Calculated properties

Compound & Case & Functional & Remark & Initial-state O 1s binding-energy shift (relative to its element's mean in the defect-free film) [eV] & Initial-state O 1s binding-energy shift (relative to the same atom without the defect) [eV] \\
\hline
a-InGaZnO$_{4}$ cooled at a rate of 3 × 10¹² K/s & O atom (bonded to 2 Ga and 1 Zn; 3.11 Å from the defect) at an O vacancy (charge 0; the missing O was bonded to 1 Ga and 3 Zn; nearest metals Ga at 1.6 Å, Zn at 1.8 Å, Zn at 1.8 Å, Zn at 3.1 Å and Ga at 3.4 Å) & r2SCAN & not checked against measurements; a learned potential made the glass; with the core hole its sign may differ & -0.45 & -0.06 \\